BaSr3Al8 [P3m1] by r²SCAN -> average DOS within approximately ±0.4 eV of the Fermi level 0.459 states/eV per atom
rhombohedral Cu2In [R3m, #160] by BEEF-vdW -> calculated band gap Eg 0.00 eV
tetragonal Au2Pd2Zn [I4/mmm, #139] by r²SCAN -> average DOS within approximately ±0.2 eV of the Fermi level 0.249 states/eV per atom
orthorhombic Rh2Ta [Cmcm, #63] by PBEsol -> lowest zone-centre optic mode frequency (negative when imaginary) 93.57 1/cm
triclinic ordered Zn1.5Hg0.5WO4 [P1, #1], -2.4% uniaxial strain along [001] by PET-MAD-S 1.6 (machine-learned potential) -> strain energy 1.310 meV/atom, σ_uniaxial (tensile > 0) -1.257 GPa
tetragonal Cr3Sb8W [P422, #89] by PET-OMat-S (machine-learned potential) -> lowest zone-centre optic mode frequency (negative when imaginary) 66.70 1/cm
hexagonal Al2RhTi [P-6m2, #187], on the lattice of TiAgAl2 by r²SCAN -> average DOS within approximately ±0.2 eV of the Fermi level 0.799 states/eV per atom, mean magnitude of the group velocity on the Fermi surface 3.155 10⁵ m/s
trigonal N3Y2Zr [P-3m1, #164] by PBEsol (remark: without LO-TO splitting) -> highest-frequency Γ mode without LO–TO splitting 507 1/cm
W3ZrTi2N6 [P4/mmm] by HISS+SOC -> average DOS within approximately ±0.4 eV of the Fermi level 0.377 states/eV per atom
rhombohedral Al4CdP4Te [R3m, #160], on the lattice of CdAl4P4Se by HSE06 -> average nearest-neighbor distance 2.383 angstrom, mean distance d_avg of the 4 nearest atoms from the Te site 2.687 angstrom
SrPtH2 [R-3m] by SCAN+rVV10 -> harmonic mean of the directional hole effective masses 0.508 m₀
Ti2AlSn [I-4m2] by r²SCAN -> in-plane ρλ product 13.93 10⁻¹⁶ Ω m², c-axis resistivity–mean free path product 16.65 10⁻¹⁶ Ω m²